DFT results

We ran r²SCAN-D4//ωB97X-D3(BJ) on the homogeneous gas reaction CrO2Cl2 + SiH3 → CrO2Cl + SiH3Cl (abstraction route) (remark: the same calculation in ωB97M-V missed its lab check on transition metals' reaction enthalpies) and found that its ΔH of reaction at 298 K is -115.6 kJ mol⁻¹.
When CO2 on a-HfO2 with 6.7 F per nm² (molecularly adsorbed at 0.84 per nm²) is calculated with r²SCAN+rVV10 (remark: one small patch, and a learned potential made the glass; the surface is metastable, as it has a lower form; a bond of the surface opens), the shortest bond length between an O atom of the adsorbate and an Hf atom of the surface is 2.37 angstrom and the largest Δr(C–O) upon adsorption is 0.014 angstrom.
When the H_i-H_i associate in zinc-blende boron nitride (charge +1, spin 1/2, about C3v symmetry, nucleus: N with 4 B at 1.56 to 1.61 Å and 1 H at 1.68 Å, 1.68 Å from the atom with the most spin, mean of 3 alike) is calculated with r²SCAN on HSE06 geometries (remark: this charge is never the stable one), the ¹⁴N nuclear quadrupole coupling constant is -0.59 MHz and the atomic spin population (Voronoi partitioning) is 0.066 electrons.
We ran r²SCAN+rVV10 on rescaled r²SCAN geometries on interstitial F in CoSi2 (Fm-3m) (most stable site, F taken from F2 gas) (remark: not checked against measurements) and found that its solution energy E_sol excluding zero-point energy is -0.80 eV and its ZPE-corrected solution energy (ZPE from r2SCAN) is -0.78 eV.